Calculated properties

We ran HSE06 on a defect pair of substitutional aluminum on the zirconium site and substitutional silicon on the hafnium site in HZO (No. 7) (polar orthorhombic phase, Hf and Zr in alternate (001) planes, charge 0, spin 1/2, about C1 symmetry, nucleus: O with 1 Si at 1.79 Å, 1 Zr at 2.50 Å and 1 Hf at 2.74 Å, with the most spin) (remark: a lower, rearranged state exists) and found that its ¹⁷O A_iso is -50.3 MHz, its ¹⁷O anisotropic HFCC A_aniso (A∥ = A_iso + 2A_aniso) is -114 MHz, its nuclear quadrupole coupling constant of ¹⁷O is -11.3 MHz, its EFG asymmetry parameter η is 0.71, its N↑ − N↓ in the atom's Voronoi cell is 0.736 electrons and its integrated s spin density inside the atomic PAW sphere is 0.012 electrons.
We ran PBEsol on HSE06 geometries on C on Al's site next to Mg on Al's site in α-Al2O3 (R-3c) (charge -1, spin 1/2, about C1 symmetry, nucleus: O with 1 C at 1.37 Å, 1 Mg at 2.01 Å and 2 Al at 2.08 to 2.12 Å, 1.37 Å from the atom with the most spin) and found that its ¹⁷O A_iso is -21.9 MHz, its ¹⁷O anisotropic HFCC A_aniso (A∥ = A_iso + 2A_aniso) is -12.1 MHz, its nuclear quadrupole coupling constant of ¹⁷O is -8.91 MHz and its N↑ − N↓ in the atom's Voronoi cell is 0.069 electrons.
We ran DD-PBE0 on HSE06 geometries on substitutional manganese on the lanthanum site in hexagonal lanthanum oxide (charge +2, spin 1, about C3v symmetry, nucleus: O with 1 Mn at 1.73 Å and 3 La at 2.46 Å, 1.73 Å from the atom with the most spin) and found that its ¹⁷O A_iso is -3.63 MHz, its ¹⁷O anisotropic HFCC A_aniso (A∥ = A_iso + 2A_aniso) is 7.56 MHz, its nuclear quadrupole coupling constant of ¹⁷O is -6.40 MHz and its N↑ − N↓ in the atom's Voronoi cell is 0.053 electrons.
We ran PBEsol on HSE06 geometries on Mn on Zr's site in monoclinic ZrO2 (P21/c) (charge +2, spin 1/2, about C1 symmetry, nucleus: O with 3 Zr at 2.06 to 2.14 Å, 5.3 Å from the atom with the most spin) (remark: the ground state is unsure; may be spin-contaminated) and found that its ¹⁷O A_iso is 6.78 MHz, its ¹⁷O anisotropic HFCC A_aniso (A∥ = A_iso + 2A_aniso) is 13.8 MHz, its nuclear quadrupole coupling constant of ¹⁷O is -0.91 MHz and its N↑ − N↓ in the atom's Voronoi cell is -0.091 electrons.
We ran HSE06 on substitutional cobalt on the yttrium site in cubic yttrium oxide (No. 206) (charge +2, spin 3, on the Y site with 6 O at a mean 2.28 Å, about C1 symmetry, nucleus: O with 1 Co at 1.85 Å and 3 Y at 2.41 to 2.48 Å, 1.85 Å from the atom with the most spin) (remark: a lower, rearranged state exists) and found that its ¹⁷O A_iso is -13.3 MHz, its ¹⁷O anisotropic HFCC A_aniso (A∥ = A_iso + 2A_aniso) is -3.14 MHz, its nuclear quadrupole coupling constant of ¹⁷O is -3.14 MHz, its EFG asymmetry parameter η is 0.17, its N↑ − N↓ in the atom's Voronoi cell is 0.388 electrons and its integrated s spin density inside the atomic PAW sphere is 0.012 electrons.
When Ba on Hf's site next to W on Hf's site in monoclinic HfO2 (P21/c) (charge +1, spin 1/2, about C1 symmetry, nucleus: O with 3 Hf at 2.01 to 2.88 Å, 1 O at 2.03 Å and 1 Ba at 2.45 Å, 2.03 Å from the atom with the most spin) is calculated with PBEsol on HSE06 geometries (remark: a lower, rearranged state exists), the ¹⁷O A_iso is -46.9 MHz, the ¹⁷O anisotropic HFCC A_aniso (A∥ = A_iso + 2A_aniso) is -63.4 MHz, the nuclear quadrupole coupling constant of ¹⁷O is -5.18 MHz and the N↑ − N↓ in the atom's Voronoi cell is 0.389 electrons.
When a defect pair of substitutional indium on the gallium site and substitutional magnesium on the gallium site in beta-gallium oxide (No. 12) (charge +1, spin 1, on the Ga site with 6 O at a mean 2.00 Å and the Ga site with 6 O at a mean 2.00 Å, about C1 symmetry, nucleus: O with 2 Ga at 1.91 to 2.10 Å and 1 Mg at 2.12 Å, 3.17 Å from the atom with the most spin) is calculated with r2SCAN on HSE06 geometries (remark: in a test radical the isotropic part was over 25% off the all-electron value), the ¹⁷O A_iso is -46.7 MHz and the ¹⁷O anisotropic HFCC A_aniso (A∥ = A_iso + 2A_aniso) is -56.3 MHz.
We ran r2SCAN on HSE06 geometries on a defect pair of substitutional gallium on the titanium site and hydrogen in an interstitial position in rutile titanium dioxide (No. 136) (charge -1, spin 1/2, about C1 symmetry, nucleus: O with 3 Ti at 1.87 to 2.04 Å, 2.04 Å from the atom with the most spin) (remark: in a test radical the isotropic part was over 25% off the all-electron value) and found that its ¹⁷O A_iso is 3.44 MHz and its ¹⁷O anisotropic HFCC A_aniso (A∥ = A_iso + 2A_aniso) is -1.88 MHz.